First-principles data

Task: estimate the DD-RSH-CAM result for an Ag_i center in ζ-niobia.
Answer: shortest Ag–O separation, defect charge +5 1.90 Å, shortest Ag–O separation, defect charge +4 1.94 Å, shortest Ag–O separation, defect charge +3 2.08 Å, shortest Ag–O separation, defect charge +2 2.06 Å and shortest Ag–O separation, defect charge +1 2.10 Å